- trigonal yttrium oxyfluoride, point defect Sr_Y: r²SCAN distance between Sr and its nearest neighbor O in the +1 charge state 2.37 Å, off-centre displacement of the Sr atom at charge +1 0.07 Å, distance between Sr and its nearest neighbor F in the 0 charge state 2.38 Å, off-centre displacement of the Sr atom at charge 0 0.18 Å